DFT results

compound & space group & theory & spin-spiral period from the generalized Bloch theorem [Å] \\
\hline
MnTiN2 & P3m1 & LDA+U, by the generalised Bloch theorem & 5.0 \\